DFT results

Q: What does LDA give for spinel cobalt(II) orthosilicate (at 12 GPa)?
A: The calculated energy gap is 0.00 eV.

Q: What does GGA-PBEsol give for CuMgO8W2 (space group P2, No. 3)?
A: The spin polarisation in the vicinity of the Fermi level is -80.29 %.